{"formula": "Ag3 Cs2 H5", "sg": "No. 12", "case": "on the lattice of Cs2Na3H5", "xc": "DFT (r2SCAN)", "theoretical minimum direct energy gap [eV]": 1.563}
{"formula": "ordered Cd0.5Hg0.25Zn0.25Te", "sg": "No. 156", "case": "+2.25% shear strain between [0001] and [11-20]", "xc": "Stillinger-Weber (force field)", "strain energy [meV/atom]": 0.810, "shear stress component [GPa]": 0.357}